| Compound | Space group | System | Functional | Lowest Γ-point phonon frequency excluding acoustic modes (imaginary reported as negative) [cm^-1] |
|---|---|---|---|---|
| TaNi6Sb | P4/mmm | - | DFT (PBEsol) | 108.5 |
| Ag4CuNiSn2 | Pm | - | PET-OMat-S (machine-learned potential) | 38.77 |
| MgZr$_{3}$O | Cmcm | - | PET-MAD-S 1.6 (machine-learned potential) | 97.17 |
| C$_{10}$H$_{8}$N$_{2}$O$_{2}$Te | P-1 | - | rVV10 | 39.55 |
| Rh$_{7}$Si | Fm-3m | - | GFN1-xTB (tight binding) | 85.64 |
| Hf$_{3}$Zr$_{2}$O$_{10}$ | R-3m | - | PET-OMat-S (machine-learned potential) | 68.58 |
| BaYPdNiO5 | P4mm | - | PET-OMat-S (machine-learned potential) | 65.60 |
| V3Rh2Pt | P4/mmm | - | MACE-MPA-0 (machine-learned potential) | 71.57 |
| V3C | Pnma | - | PET-OMat-S (machine-learned potential) | 109.6 |
| C4Cl3CoO4Sn | R3 | - | MACE-MPA-0+D3(BJ) (machine-learned potential) | 27.66 |
| In$_{5}$Al$_{3}$As$_{4}$Sb$_{4}$ | R3m | - | PET-OMAD-S (machine-learned potential) | 20.63 |
| HfAuAg | I4mm | - | DFT (PBEsol) | 104.3 |
| MgNbNi$_{2}$ | Fm-3m | - | PET-OMat-S (machine-learned potential) | 112.4 |
| CoPt$_{4}$Ni$_{8}$ | C2/m | - | EAM (force field) | 53.91 |
| BaFe$_{2}$Ga$_{5}$ | Immm | - | DFT (PBEsol) | 54.87 |
| KrF$_{3}$ | P2$_{1}$/c | at 0.5 GPa | HSE06+D3(BJ) | 29.55 |